Calculated properties

Calculations on neutral Cd on the Te site (Cd_{Te}) (site 3 of 6) in magnesium cadmium zinc telluride (MgCd2Zn3Te6) [Pmm2] (pure-element reservoirs, 24-atom supercell) with WC (remark: doubtful: it includes the strain energy of another functional's geometry) yield an E_form of 3.51 eV. With r²SCAN, we obtain for a neutral native Se interstitial (Se_{i}) in cesium manganese selenide (Cs2MnSe2) [Ibam] (pure-element reservoirs, 30-atom supercell) (remark: not the ground state) an E_form of 0.43 eV. Calculations on a neutral As vacancy (next to 6 Hf) in SrHf3As4 [P63/mmc] (48-atom cell, from the pure elements) with SevenNet-0 (machine-learned potential) yield an E_form of 2.93 eV. Calculations on neutral Ni on the Nb site (Ni_{Nb}) in NbNi2 intermetallic [I4/mmm] (Ni-rich environment, 27 atoms per supercell) with MACE-MPA-0 (machine-learned potential) yield an E_form of 0.58 eV. With HSE06, we obtain for a neutral Ge vacancy defect (v_{Ge}) in Sn4GeSi3 [P1] (pure-element reservoirs, 32-atom supercell) (remark: doubtful: it includes the strain energy of another functional's geometry) an E_form of 1.58 eV. Calculations on a neutral Hf vacancy (14-fold site) in Hf6VSb2 [P31m] (27-atom cell, from the pure elements) with PET-MAD-S 1.6 (machine-learned potential) yield an E_form of 1.24 eV. With r²SCAN, we obtain for neutral In on the As site (In_{As}) (site 2 of 4) in indium gallium arsenide (InGa3As4) [P3m1] (pure-element reservoirs, 32-atom supercell) (remark: doubtful) an E_form of 2.05 eV. With GAM, we obtain for a neutral Mg vacancy defect (v_{Mg}) in MgScPd4Sn2 intermetallic [R-3m] (pure-element reservoirs, 32-atom supercell) (remark: doubtful: it includes the strain energy of another functional's geometry) an E_form of 1.95 eV. With r²SCAN, we obtain for a neutral N interstitial defect (N_{i}) in silver antimonide (AgSb3) [R-3m] (Sb-rich environment, 52 atoms per supercell) an E_form of 1.92 eV. With HSE06, we obtain for a neutral La vacancy (site 1 of 2) in La3PSe2 [Immm] (30-atom cell, from the pure elements) (remark: doubtful: it includes the strain energy of another functional's geometry) an E_form of 2.98 eV. Calculations on a neutral O interstitial defect (O_{i}) in cesium potassium sulfide (CsKS) [P4/nmm] (pure-element reservoirs, 24-atom supercell) with PBEsol+D3(BJ) (remark: doubtful: it includes the strain energy of another functional's geometry) yield an E_form of -1.66 eV. Calculations on a neutral Cu vacancy defect (v_{Cu}) (next to 8 Al and 2 Ru) in RuIrCu2Al8 intermetallic [C222] (pure-element reservoirs, 36-atom supercell) with HSE06 (remark: doubtful: it includes the strain energy of another functional's geometry) yield an E_form of 1.05 eV. Calculations on a neutral Ca vacancy defect (v_{Ca}) in calcium nickel silver antimonide (Ca2Ni3AgSb4) [P-4m2] (pure-element reservoirs, 30-atom supercell) with HSE06 (remark: doubtful: it includes the strain energy of another functional's geometry) yield an E_form of 3.31 eV. Calculations on a neutral Ga vacancy in Sc2Rh4ZnGa [P4/mmm] (32-atom cell, from the pure elements) with BEEF-vdW (remark: doubtful: it includes the strain energy of another functional's geometry) yield an E_form of 3.56 eV. With LDA, we obtain for a neutral N vacancy defect (v_{N}) (site 2 of 5) in Al5InN5As [P3m1] (pure-element reservoirs, 36-atom supercell) (remark: doubtful: it includes the strain energy of another functional's geometry) an E_form of 6.59 eV. With PBEsol, we obtain for a neutral Co vacancy defect (v_{Co}) in CrCo4 intermetallic [C2/m] (Co-rich environment, 30 atoms per supercell) (remark: doubtful: it relaxed to a cell whose proportions differ from the given one's by over 8%) an E_form of 2.18 eV. Calculations on neutral Al on the B site (Al_{B}) in AlGaBN3 [Cmc21] (pure-element reservoirs, 24-atom supercell) with rSCAN (remark: doubtful: it includes the strain energy of another functional's geometry) yield an E_form of -1.12 eV. With HSE06, we obtain for a neutral Ga vacancy defect (v_{Ga}) in titanium gallium carbide (Ti2GaC) [R-3m] (pure-element reservoirs, 64-atom supercell) (remark: doubtful: it includes the strain energy of another functional's geometry) an E_form of 2.33 eV. Calculations on a neutral native Bi interstitial (Bi_{i}) in ScZrBi intermetallic [I4/mmm] (pure-element reservoirs, 30-atom supercell) with PET-OMat-S (machine-learned potential) yield an E_form of 2.84 eV. Calculations on neutral vanadium on the Mo site (site 1 of 3) in Mo3VGe5Si3 [Pm] (pure-element reservoirs, 24-atom supercell) with HSE06 (remark: doubtful: it includes the strain energy of another functional's geometry) yield an E_form of 0.40 eV. Calculations on neutral Zr on the Mg site (Zr_{Mg}) in MgZr3Ti2 intermetallic [P4/mmm] (pure-element reservoirs, 24-atom supercell) with PET-OMAD-S (machine-learned potential) yield an E_form of 0.43 eV. Calculations on a neutral Fe vacancy defect (v_{Fe}) (next to 1 Co and 5 Fe) in Nb3Fe7CoAl intermetallic [P3m1] (pure-element reservoirs, 36-atom supercell) with PBEsol (remark: not the ground state; doubtful) yield an E_form of 1.84 eV. Calculations on a neutral Br vacancy defect (v_{Br}) (site 4 of 6) in cesium lithium yttrium bromide (CsLi2YBr6) [P1] (pure-element reservoirs, 30-atom supercell) with r2SCAN+D3(BJ) (remark: doubtful: it includes the strain energy of another functional's geometry) yield an E_form of 4.53 eV. With MACE-MPA-0 (machine-learned potential), we obtain for a neutral Sb vacancy defect (v_{Sb}) in USbTe [P4/nmm] (pure-element reservoirs, 24-atom supercell) an E_form of 1.28 eV. With r²SCAN, we obtain for a neutral Na vacancy defect (v_{Na}) (7-fold site) in sodium platinum telluride (Na2PtTe2) [Cmc21] (pure-element reservoirs, 30-atom supercell) an E_form of 2.20 eV. With vdW-DF2, we obtain for a neutral native Si interstitial (Si_{i}) in Ge3Si [I-42d] (Ge-rich environment, 64 atoms per supercell) (remark: doubtful: it includes the strain energy of another functional's geometry) an E_form of 4.77 eV. Calculations on neutral Te on the Sb site (Te_{Sb}) (site 2 of 2) in Al5Sb3Te3 [Pmm2] (pure-element reservoirs, 44-atom supercell) with HSE06 (remark: doubtful: it includes the strain energy of another functional's geometry) yield an E_form of 0.97 eV. Calculations on neutral S on the Se site (S_{Se}) (site 1 of 5) in Ga4In4S3Se5 [P3m1] (pure-element reservoirs, 48-atom supercell) with HSE06+D3(BJ) (remark: doubtful: it includes the strain energy of another functional's geometry) yield an E_form of -0.30 eV. Calculations on a neutral Co vacancy in ScCo2In [P4/mmm] (32-atom cell, from the pure elements) with PET-OMat-S (machine-learned potential) yield an E_form of 0.50 eV. With r²SCAN, we obtain for a neutral In-on-Se antisite (3-fold site) in Ir4InSe8 [I-4m2] (26-atom cell, from the pure elements) an E_form of 1.09 eV. With HSE06, we obtain for a neutral N interstitial defect (N_{i}) in Mg3AgIn12 intermetallic [P4/mmm] (pure-element reservoirs, 32-atom supercell) (remark: doubtful: it includes the strain energy of another functional's geometry) an E_form of 1.05 eV. With TM, we obtain for a neutral Te vacancy defect (v_{Te}) in palladium nickel telluride (Pd2NiTe6) [P-31m] (pure-element reservoirs, 27-atom supercell) (remark: doubtful: it includes the strain energy of another functional's geometry) an E_form of 1.73 eV.